Computed values

Crystal, System, Functional, Remark, C 1s XPS binding energy referred to the vacuum level of the surface before adsorption and calibrated to a single measured peak [eV]
hydroxylated (-111) face of monoclinic-phase HfO2 bearing 2.3 terminal and 2.3 bridging OH groups per square nanometer, "C atom (bonded to 2 H and 2 C; C-C 1.52 to 1.53 Å) of intact adsorbed BuPO3H2, surface coverage 0.76 nm⁻²", r²SCAN ΔSCF on r²SCAN+rVV10 geometries, "its lab check passed, but had no case like this; at best metastable, as a reacted form is lower", 289.62
"dried amorphous SiO2 surface with strained, exposed Si and a free OH density of 1.4 nm⁻²", "C atom (bonded to 2 H, O and C) of intact adsorbed BuOH, surface coverage 0.69 nm⁻²", PBEsol ΔSCF on r²SCAN+rVV10 geometries, "its lab check passed, but had no case like this; one small patch, and a learned potential made the glass; the surface is metastable, as it has a lower form", 293.13